Cs2SnCl3Br (I4mm), (100) surface, 11.0 Å film by r2SCAN → calculated bandgap 2.7 eV
La₂PdGa₁₀ (I4/mmm, No. 139), (101) face, 12.9 Å slab by HSE06 → calculated bandgap 0.0 eV
RbAuCdS₂ (Pcca, No. 54) by HSE06 → calculated bandgap 3.0 eV; vs experiment: RbAuCdS2 (orthorhombic): band gap 2.81 eV
MgCN₂ (R3̄m, No. 166), (101̄0) face, 7.5 Å slab by HSE06 → calculated bandgap 0.8 eV
Mg₂PdAu₈ (C2/m, No. 12), (001) face, 18.6 Å slab by PBEsol → calculated bandgap 0.0 eV
Li2HOCl (P4mm) by HSE06+D3(BJ) → calculated bandgap 7.1 eV
CdZn₄Se₂Te₃ (R3m, No. 160), (112̄0) face, 4.2 Å slab by LDA → calculated bandgap 2.4 eV
Pt₄NiCu₅ (C2/m, No. 12), (110) face, 10.9 Å slab by r2SCAN → calculated bandgap 0.0 eV
HfZrBi (I4mm) by r2SCAN+SOC → calculated bandgap 0.0 eV
TaO2I (Cmcm), sheet, 1 layer by r2SCAN+D3(BJ) → calculated bandgap 1.0 eV
MoRu3Si2 (P4/mmm), (110) surface, 8.1 Å film by HSE06 → calculated bandgap 0.0 eV
Ca₂PdAu (Fm3̄m, No. 225), (110) face, 12.5 Å slab by HISS+SOC → calculated bandgap 0.0 eV
RuPdGa₂, (110) thin film, thickness of about 9 Å, with substitution of the outermost Ga by In by HISS → calculated bandgap 0.0 eV
Hf2Au3, (110) film, about 7 Å thick by HSE06 → calculated bandgap 0.0 eV
Ga₃Al₂P₅ (C2, No. 5), (100) face, 8.6 Å slab by r2SCAN+D3(BJ) → calculated bandgap 1.4 eV
Zr₂Ge (P4/nmm, No. 129), (001) face, 7.7 Å slab by BEEF-vdW → calculated bandgap 0.0 eV